Q: What does PBE with spin-orbit coupling, by independent particles and with the shift to HSE06's gap, at 532 nm give for OsMg₂H₆ (R3̄, No. 148) (gap: HSE06, wavelength: 532, thickness: 500)?
A: The refractive index at 532 nm, if that lies below the direct gap with spin-orbit coupling is 2.31 and the birefringence at 532 nm, if that lies below the direct gap with spin-orbit coupling is 0.000.